First-principles data

| Compound | Symmetry | Method | Remark | Result |
|---|---|---|---|---|
| YAu2SnAl | P4/nmm | SevenNet-l3i5 (machine-learned potential) | without LO-TO splitting | highest optical phonon frequency at Γ 266 cm-1 |
| AgVS2 | P63/mmc | WC | - | DOS within ~0.2 eV of EF 0.474 states/eV per atom |